DFT results

formula, symmetry, case, functional, remark, common logarithm of the vacancy content per matrix atom that puts half of the Cl in Cl–vacancy complexes at 100 °C, common logarithm of the vacancy content per matrix atom that puts half of the Cl in Cl–vacancy complexes at 400 °C, common logarithm of the vacancy content per matrix atom that puts half of the Cl in Cl–vacancy complexes at 800 °C
iridium(IV) oxide, "P4_2/mnm, no. 136", chlorine trapped by the iridium vacancy, PBEsol on rescaled r2SCAN geometries, not checked against measurements, -55.1, -30.4, -19.0